Computed values

formula & symmetry & system & theory & density of states within about 0.4 eV of the Fermi energy [states/eV per atom] \\
\hline
Ti3Nb2Al2C3 & R-3m & neutral Ti vacancy (6-fold site), 40-atom cell & v2-sregTM & 0.334 \\